Computed values

- NdCu3Fe4O12 [Im-3], at 300 K: r2SCAN+U frequency ω at which the normalized cumulative κL reaches 50% 65 cm-1, frequency ω at which the normalized cumulative κL reaches 90% 192 cm-1
- wurtzite InN [P63mc], at 600 K: DFT-r2SCAN frequency ω at which the normalized cumulative κL reaches 50% 95 cm-1, frequency ω at which the normalized cumulative κL reaches 90% 166 cm-1